Calculations on the point defect C(O) in o-HfO2 (Pca21) (4-coordinate O site, mean O–Hf bond length 2.18 Å, spin-only moments 1 μB (charge +5) and 0 μB (charge +4)) with DD-r2SCAN + one-dimensional multiphonon theory with HSE06 coupling (remark: it has rearranged away from the named sites; one charge is never the lowest (negative U); an unsure charge correction; a lower structure may be missing; the repulsion is overstated; such values missed their lab check badly, and real capture can be far faster) yield a direct multiphonon capture cross-section at 300 K (hole capture at charge +4) of 2e-21 cm². With r2SCAN on HSE06 geometries, we obtain for Mn(Ga)-F(i) in hexagonal GaN (charge 0, spin 3/2, about Cs symmetry, nucleus: Ga with 4 N at 1.93 to 1.94 Å, 3.26 Å from the atom with the most spin, mean of 2 alike) (remark: the isotropic part lacks core polarization; in a test radical the isotropic part was over 25% off the all-electron value) an isotropic ⁶⁹Ga hyperfine coupling a of 27.1 MHz and an axial ⁶⁹Ga hyperfine coupling b (A∥ = a + 2b) of 1.73 MHz. Calculations on gaseous InH2Cl (name: chlorodihydridoindium) with G0W0@ωB97X-D3(BJ)//ωB97X-D3(BJ) (remark: not checked against measurements) yield a binding energy of occupied level 8 (counted from the highest, with levels of like energy grouped) of 25.6 eV. With B3LYP-D4/C-PCM, we obtain for the third transition state in the aqueous cleavage of the Si-Si bond of SiH(OH)2-SiH3 (a cluster model of silicon) by OH⁻ with N(CH3)4⁺ (3 further explicit waters, etchant at 1 mol/L, its parts already together, associative path; at this point: H transfer) a Si-Si distance (bond to the leaving group) of 4.158 Å and a magnitude of the imaginary frequency of 1105 cm-1. With HISS, we obtain for interstitial H near the interface of SiO2 on relaxed Si0.25Ge0.75(001) (5.7 Å deep in the amorphous SiO2 measured from interface #2, number of bonds: 1 to O for charge +1 e, 1 to Si for charge -1 e) (remark: one site in one model; shallow levels aren't counted; its depth differs with its charge) a stable charge with the Fermi level at the VBM of Si0.25Ge0.75 of 1 e and a stable charge with the Fermi level at the CBM of Si0.25Ge0.75 of -1 e. With DD-PBE0 on HSE06 geometries, we obtain for the point defect Tc(Ti) in rutile (TiO2) (Q = -1, S = 1, pseudo-D2h symmetry) a net spin on all the O atoms of 0.34 electrons, a net spin on all the Tc atoms of 1.63 electrons and a net spin on all the Ti atoms of 0.03 electrons. Calculations on the reaction HfI4(g) + 2 SiH3N(CH3)2(g) → HfSi2(s) + 2 CH3NCH2(g) + 4 H2(g) + 4 I(g) with RPBE//rev-vdW-DF2 (remark: this method missed its lab check, putting depositions too far uphill) yield an electronic reaction energy of 9.89 eV, a reaction free energy with each gas at 1 bar (200 °C) of 5.75 eV, a reaction free energy with each gas at 1 bar (300 °C) of 4.99 eV and a reaction free energy with each gas at 1 bar (400 °C) of 4.21 eV. With r2SCAN on HSE06 geometries, we obtain for the point defect Cr(Ga) in cubic GaP (-2 charge state, S = 5/2, nearly tetrahedral (Td) symmetry) a net spin on all the Cr atoms of 4.09 electrons, a net spin on all the Ga atoms of 0.45 electrons and a net spin on all the P atoms of 0.46 electrons. With rev-vdW-DF2, we obtain for HCHO(ads) → HCO(ads) + H(ads) on Al/Cu-terminated η2-CuAl(001) in the b < c < a axis setting (remark: not checked against measurements) a reaction energy (each species adsorbed separately) of 0.70 eV. Calculations on an N atom (in C2H6N; bonded to 2 C, and to Ti of the surface) of the adsorbed product of the step W(NtBu)2(NMe2)2 → W(NtBu)2(NMe2)* + NMe2* on clean TiN(100) (adsorbate coverage of 0.86 per nm²) with r2SCAN on r2SCAN+rVV10 geometries (remark: the product may have lower forms) yield a Bader charge of N (ground state) of -1.24 e, a Bader charge of N (with the core hole, counting its charge) of -1.20 e and an adsorbate's gain of Bader electrons with the core hole (which overstates the charge transfer) of 0.61. With r²SCAN, we obtain for an O atom (bonded to 1 In, 1 Ga and 2 Zn; 2.67 Å from the defect) at interstitial H (charge -1; as H on metal; nearest metals Ga at 1.6 Å, In at 2.3 Å, Zn at 2.7 Å, In at 2.8 Å and In at 3.3 Å) in amorphous In-Ga-Zn oxide (In:Ga:Zn = 3:2:1) (remark: such values missed their lab check; a learned potential made the glass; usually not the lowest form at this charge) a quadrupole coupling C_Q of ¹⁷O of -1.67 MHz and a field-gradient asymmetry η of 0.61. Calculations on He trapped at a vacancy of Si in rhodium silicide (RhSi) (Pnma) (He coordinated by 4 Rh) with r²SCAN yield a vibrational energy ħω of He in the fixed host (lowest of three modes) of 38 meV, a vibrational energy ħω of He in the fixed host (middle of three modes) of 47 meV and a vibrational energy ħω of He in the fixed host (highest of three modes) of 55 meV.